Calculations on the orthorhombic LaTaO₄(110) surface (7.6 Å slab) with DFT (PBEsol) yield an electron affinity χ of 1.89 eV.
With r²SCAN+D3(BJ)-ATM, we obtain for the (11-20) surface of CaZnOS (P63mc) (5.6 Å film) an electron affinity χ of 2.24 eV.
Calculations on the SrMg₂O₃(100) surface (Immm) (6.7 Å slab) with hybrid DFT (HSE06) yield an electron affinity χ of 1.82 eV.
Calculations on a 2D slab of CaSb₂F₁₂ (C2) (layer count 1) with HSEsol yield an electron affinity χ of 5.06 eV.
Calculations on a 2D slab of W₂Mo₃S₆Se₄ (Cm) (layer count 1) with rVV10 yield an electron affinity χ of 4.17 eV.
Calculations on a 2D slab of InGaSSe (Cm) (3L) with rev-vdW-DF2 (remark: doubtful) yield an electron affinity χ of 4.33 eV.
Calculations on the (001) surface of CaTiF6 (Fm-3m) (8.2 Å film) with SOGGA yield an electron affinity χ of 4.49 eV.
With PBEsol+D3(BJ), we obtain for the CdZn₂S₂Te(112̄0) surface (P3m1) (10.2 Å slab) an electron affinity χ of 4.10 eV.